{"formula": "ScTiIrGa", "sg": "P4mm", "xc": "DFT-r2SCAN", "closest Ti–Ir contact distance [Å]": 2.62, "closest Ti–Ga contact distance [Å]": 2.73, "closest Sc–Ir contact distance [Å]": 2.89}
{"formula": "tetragonal CsKCaCl4", "sg": "I4mm", "xc": "r2SCAN+rVV10 shifted to the HSE06 gap", "static index of refraction (electronic only)": 1.60, "high-frequency dielectric constant": 2.55, "n at 589 nm": 1.62, "birefringence in the long-wavelength limit": 0.008, "Δn at 589 nm": 0.008, "Abbe value": 46}
{"formula": "orthorhombic CaLaPd2", "sg": "Amm2", "xc": "DFT-r2SCAN", "Fermi-level DOS projected onto Ca 3d orbitals (per eV per Ca atom)": 0.33, "Fermi-level DOS projected onto La 5d orbitals (per eV per La atom)": 0.92, "Fermi-level DOS projected onto La 4f orbitals (per eV per La atom)": 0.083, "Fermi-level DOS projected onto Pd 4d orbitals (per eV per Pd atom)": 0.094}
{"formula": "rhombohedral CaAg4As2", "sg": "R-3m", "xc": "DFT-r2SCAN", "bare intraband plasma frequency ħω_p [eV]": 1.69, "lowest plasmon excitation energy [eV]": 11.99, "total solar absorptance of an opaque surface [%]": 56, "T_lum (film thickness 10 nm) [%]": 22, "spectral width of the indefinite-permittivity range [eV]": 0.00, "average interband ε₂ between 800 and 2500 nm": 6.9}
{"formula": "monoclinic Ba2AlGe", "sg": "P21/m", "xc": "DFT-r2SCAN", "elastic tensor component C44 [GPa]": 27.2, "elastic tensor component C55 [GPa]": 15.4, "elastic tensor component C66 [GPa]": 14.1, "elastic tensor component C15 [GPa]": 4.1, "elastic tensor component C25 [GPa]": 1.0, "elastic tensor component C35 [GPa]": 1.4}
{"formula": "monoclinic Y6PtP2Se3", "sg": "C2/m", "xc": "DFT-r2SCAN", "spectral reflectance R(λ) at 450 nm [%]": 25, "spectral reflectance R(λ) at 550 nm [%]": 20, "spectral reflectance R(λ) at 633 nm [%]": 22, "spectral reflectance R(λ) at 650 nm [%]": 22}
{"formula": "rhombohedral Sr2Au3", "sg": "R-3m", "xc": "DFT-r2SCAN", "wavelength of the reflectance dip [nm]": 400, "reflectance at the local minimum of the reflection spectrum [%]": 22}
{"formula": "trigonal ZrTiCS", "sg": "P-3m1", "xc": "DFT-r2SCAN", "absolute value of the nuclear quadrupole coupling constant of titanium [MHz]": 3.93, "Ti NQR frequency ν_NQR (highest line) [MHz]": 0.843, "sulfur electric field gradient (Vzz) [×10²¹ V/m²]": 2.47, "ηQ(S)": 0.00, "absolute value of the nuclear quadrupole coupling constant of sulfur [MHz]": 4.14, "S NQR frequency ν_NQR (highest line) [MHz]": 2.07}